Simulation summary

PBEsol ΔSCF on r²SCAN+rVV10 geometries gives a surface Ir atom (bonded to 9 Ir, and to Ta of the adsorbate; level with the adsorbate-free surface's top heavy atom) beside intact adsorbed TaCl5 on bare Ir(111) (coverage 0.98 per nm²) (remark: its lab check passed, but had no case like this) a core-level Ir 4f7/2 binding energy (from the Fermi level, calibrated to one measured line) of 60.46 eV and a core-level Ir 4f7/2 binding-energy shift (relative to the substrate's own line) of -0.35 eV.